Simulation summary

Calculations on the (010) surface of AgAlO2 (space group Pna21) (3.4 Å film) with LAK yield an electron affinity of 4.40 eV.
With PBE, we obtain for a (001) thin film of zirconium titanate (approximately 8 Å in thickness, {001}-oriented in the parent tetragonal frame, selenium in place of the outermost oxygen) an electron affinity of 5.15 eV.
With LDA, we obtain for the (100) surface of LaCuOS (space group P4/nmm) (5.9 Å film) an electron affinity of 2.91 eV.
With optB86b-vdW, we obtain for the (10-10) surface of Mg2SnS3 (space group P-3m1) (9.8 Å film) an electron affinity of 3.47 eV.
Measurements on MgO (Fm-3m) find an electron affinity of 1 eV. Calculations on wurtzite magnesium monoxide (11-20) (space group P6_3mc, No. 186) (thickness t = 5.0 Å) with HSE06 yield an electron affinity of 2.20 eV.
With PBEsol, we obtain for K3Rb2Cl5 (010) (space group C2/m, No. 12) (thickness t = 10.7 Å) an electron affinity of 1.20 eV.
Calculations on the (11-20) surface of Ga5As4Sb (space group R3m) (4.1 Å film) with PBEsol yield an electron affinity of 3.78 eV.
With r²SCAN+D3(BJ), we obtain for a 2D slab of BiSbSe2Te (space group R3m, No. 160) (thickness of 2 layers) (remark: doubtful) an electron affinity of 4.70 eV.